Calculated properties

A Hf atom (bonded to 5 O at 1.99 to 2.21 Å and 1 N at 2.17 Å; bonded to the added O; 2.2 Å into the monoclinic HfO2(010) from the electrode's outer plane) at interstitial O (2.1 Å into the monoclinic HfO2(010) from the electrode's outer plane) in a stack of m-HfO₂(010) with TiN(001) top and bottom electrodes was studied in r2SCAN ΔSCF (remark: atoms' shifts narrowly missed their lab check; one small model of the interface; the stack has a lower, rebuilt form; includes a wider rearrangement of the stack; atoms move off their sites; a final state screened by an electron from the metal, up to 1 eV under the poorly screened one; the oxide's binding energies are probably too high), where its Hf 4f BE shift vs. HfF₄(g) (solid from E_F, gas from E_vac) equals -8.82 eV.